{"compound": "Rb2HfOF4", "space_group": "P4/mmm, #123", "method": "r²SCAN+rVV10", "calculated min. direct gap [eV]": 5.26}
{"compound": "elpasolite K2NaInF6", "method": "HSE", "calculated min. direct gap [eV]": 7.75}
{"compound": "ScCuAl", "space_group": "Amm2", "method": "r²SCAN", "net spin moment [μ_B/atom]": 0.00}
{"compound": "TaV4N5", "space_group": "C2, #5", "method": "r²SCAN", "ΔH_f [eV atom⁻¹]": -1.33}
{"compound": "K2Fe2Cr3O9", "space_group": "P2, #3", "method": "r²SCAN+U", "mean atomic volume [Å³ per atom]": 12.9}
{"compound": "K3AgAu2Bi2", "space_group": "C2/m", "method": "r²SCAN+rVV10", "bulk modulus K [GPa]": 24}
{"compound": "antifluorite Ir2P", "method": "r²SCAN", "density ρ [g/cm^3]": 16.16, "energy relative to the most stable decomposition products [meV/atom]": -61, "cohesive energy of the solid [eV atom⁻¹]": 6.35, "Fermi-level density of states [per eV per atom]": 0.25, "measured": "density = 16.163 g/cm³ (x-ray)"}
{"compound": "CsPbCl3", "space_group": "P6_3mc, #186", "method": "r²SCAN+rVV10", "density ρ [g/cm^3]": 4.27, "energy relative to the most stable decomposition products [meV/atom]": 65, "cohesive energy of the solid [eV atom⁻¹]": 3.34, "measured": "CsPbCl3 (cubic perovskite, Pm-3m): density = 4.168 g/cm³ (323 K, X-ray density)"}
{"compound": "GaVO4", "space_group": "C2/m, #12", "method": "r²SCAN", "mean atomic volume [Å³ per atom]": 11.3}
{"compound": "LiInP2O7", "space_group": "P2_1, #4", "method": "HSE", "ΔH_f [eV atom⁻¹]": -2.28}
{"compound": "AgSbP2S6", "space_group": "P-31c, #163", "method": "r²SCAN+rVV10", "calculated band-gap energy [eV]": 1.66}
{"compound": "Er2NiSb2", "space_group": "P4/nmm, #129", "method": "r²SCAN", "remark": "4f moments left out", "net spin moment [μ_B/atom]": 0.00}